rhombohedral Cd2AlCr3S8 (R-3m, rhombohedral)
functional: r2SCAN+rVV10
magnetic moment: 0.6 μB/atom

HfWO4 (Cmmm), (100) surface, 13.5 Å film
functional: r²SCAN
work function: 4.7 eV

tetragonal RuAl2 (I4/mmm, tetragonal), neutral antisite aluminum on the ruthenium sublattice (AlRu), biaxially strained by -0.5% in the (001) plane, supercell of 27 atoms, ruthenium-rich
functional: PBEsol
formation energy: 3.5 eV

CuPt-ordered Ga2AsSb (R3m), (11-20) surface, 4.2 Å film
functional: PBE
electron affinity: 3.8 eV